DFT results

compound	system	functional	remark	height of the monolayer's topmost atom above that of the uncoated surface, excluding hydrogen atoms [angstrom]
bare RuAl(110)	ordered monolayer of the carboxylic acid C13H26O2 (R-COOH → RCOO* + ½ H2, R = dodecyl), 3.19 molecules per nm², 2 per cell	rev-vdW-DF2	this kind of calculation missed its lab check; r2SCAN+rVV10's magnetism here may be an artefact	11.4